Simulation summary

crystal & space group & case & experiment & method & remark & result \\
\hline
PdSnSe3 & #11 & 2D form, number of layers: 2 & - & v2-sregTM & doubtful: the k-mesh, or the interpolation on it, may be too coarse & average DOS within approximately ±0.2 eV of the Fermi level 0.399 states/eV per atom \\
Sr7Bi3O2 & #139 & neutral Bi-on-Sr antisite defect (site 3 of 3), 24-atom simulation cell & - & DFT-r2SCAN & - & average DOS within approximately ±0.4 eV of the Fermi level 0.174 states/eV per atom \\
TaMo3Se6Te2 & #1 & I replacing Te (next to 1 Mo and 2 Ta), 1 out of 4 & - & r2SCAN+D3(BJ) & - & length of lattice vector a 3.399 Å; cell length b 5.876 Å; lattice parameter c 13.69 Å; mean distance between the dopant and its 3 nearest neighbours 2.779 Å; lattice volume change on a per-atom basis -0.038 % \\
Ru3CuAl6 & #38 & - & - & MACE-MPA-0 (machine-learned potential) & - & G_Hill 85.14 GPa; Hill Young's modulus E_H 218.0 GPa; Poisson's ratio ν_H in the Hill approximation 0.280; longitudinal acoustic velocity (polycrystalline average) 6.594 km s⁻¹; isotropic aggregate V_S 3.644 km s⁻¹; Debye temperature from elastic constants 505.3 K \\
Sc4AgCu2Zn & #166 & Cd replacing Cu, 1 out of 8 & - & DFT-HSE06 & - & energy of substitution -0.1 eV \\
Ba3Al2Sn2 & #71 & - & - & DFT-r2SCAN & - & average DOS within approximately ±0.2 eV of the Fermi level 0.328 states/eV per atom \\
HfZr5O6 & #189 & - & - & SCAN+rVV10 & - & formation energy from the elements -3.0 eV atom⁻¹ \\
NaCrSe2 & #160 & - & NaCrSe2 (R-3m): ordered moment = 2.3 μB (for Cr, neutron diffraction) & HSE03 & - & maximum local spin moment 3.169 Bohr magnetons \\